{"formula": "diffusion of O along the Mo(110)–TaN(0001) coincidence boundary, with Ta-terminated WC-type TaN", "case": "15:14 coincidence cell, rotation angle 0.4°, TaN strained by 1.4% and -0.7%", "xc": "GGA-PBEsol", "remark": "the same calculation in r2SCAN missed its lab check; an idealized interface; the path in the bulk is nearly flat, and its top is unsure", "activation energy in the easiest direction minus the bulk's, plus the segregation energy [eV]": -0.70}